Calculations on iron nickel zinc phosphide (Fe2NiZnP) [P4/mmm] with PBEsol (remark: not the ground state) yield an energy of formation of 0.21 eV per atom.

With PBEsol, we obtain for iridium cobalt platinum silicide (IrCo2PtSi4) [Pmmm] an energy of formation of -0.37 eV per atom.

Calculations on the Ag-In compound Ag7In [Fm-3m] with HSE06 yield an energy of formation of -0.04 eV per atom.

With PET-MAD-S 1.6 (machine-learned potential), we obtain for K2BeSiTeSe3 [P1] an energy of formation of -0.96 eV per atom.

Calculations on RbNaMnF5 [Pmmm] with PBEsol yield an energy of formation of -2.59 eV per atom.

Calculations on C20H12F2N4O4 [Cc] with HSE06+D3(BJ) (remark: doubtful: it includes the strain energy of another functional's geometry) yield an energy of formation of -0.21 eV per atom.

With HSE06, we obtain for the Ta-Nb-Cu-Al compound TaNb2Cu2Al7 [Cm] (remark: doubtful: it includes the strain energy of another functional's geometry) an energy of formation of -0.28 eV per atom.

Calculations on K2NaTa3O9 [P-3m1] with PBEsol yield an energy of formation of -2.73 eV per atom.